{"formula": "Zn₄MgBa₂Ge₃", "sg": "No. 115", "xc": "r²SCAN", "bulk modulus K [GPa]": 54}
{"formula": "Heusler Ni₂LiGe", "xc": "r²SCAN", "bulk modulus K [GPa]": 148}
{"formula": "MnH10C8O12", "sg": "P-1", "xc": "r2SCAN+U+rVV10", "bulk modulus K [GPa]": 32}
{"formula": "Tl₂Co(H₂P₂O₇)₂·2H₂O", "sg": "No. 2", "xc": "r2SCAN+U", "bulk modulus K [GPa]": 24}
{"formula": "Ga₃Co₄V", "sg": "No. 139", "xc": "r²SCAN", "bulk modulus K [GPa]": 187}
{"formula": "FeCo4Zn", "sg": "Cmmm", "xc": "r²SCAN", "bulk modulus K [GPa]": 178}
{"formula": "Y₂Ti₂O₅S₂ (yttrium titanium oxysulfide)", "sg": "No. 139", "xc": "r²SCAN", "bulk modulus K [GPa]": 142}
{"formula": "Mn₂ScYSi₂C", "sg": "No. 8", "xc": "r²SCAN", "bulk modulus K [GPa]": 105}